With LDA, we obtain for SrCaSiGeN2 in Pm, No. 6 (remark: doubtful: it includes the strain energy of another functional's geometry) a mixing energy relative to SrCaGe2N2 and SrCaSi2N2 in the P21/m structure of 5.835 meV per atom.